Calculated properties

Formula & Symmetry & Theory & Remark & Net magnetic moment [μB/atom] \\
\hline
Mn3Cr5Fe3Si5 & R3m & DFT (PBEsol) & doubtful & 0.01 \\